Simulation summary

Compound, Symmetry, Case, Method, Result
Ba₃IrO₆, C2/m, -, mBEEF, largest spin moment on one atom 1.582 μB
IrMo₃PtRu, Amm2, under 16 GPa, DFT-PBEsol, density of states within about 0.4 eV of the Fermi level 0.733 states/eV per atom